Computed values

Q: What does HISS give for Si$_4$CSnGe$_2$ (Cm) (remark: doubtful: the cell and its end members may not have kept one structure)?
A: The energy of mixing from Si4CGe3 and Si4CSn3 in the Cm structure is 62.70 meV/atom.

Q: What does DFT-LDA give for Si$_4$CSn$_2$Ge (Cm) (remark: doubtful: the cell and its end members may not have kept one structure)?
A: The energy of mixing from Si4CGe3 and Si4CSn3 in the Cm structure is 143.4 meV/atom.